Calculations on MnO3Cl in Cmc21 with mBEEF yield a theoretical energy band gap of 2.2 eV.

Calculations on RuSi2 in Immm with vdW-DF-C09 yield a theoretical energy band gap of 0.0 eV.

With optB88-vdW, we obtain for RbTl2TaSe4 in I-42m a theoretical energy band gap of 2.3 eV.

Calculations on BaPbHgO2Cl2 in Cm with DFT (r2SCAN) yield a theoretical energy band gap of 3.2 eV.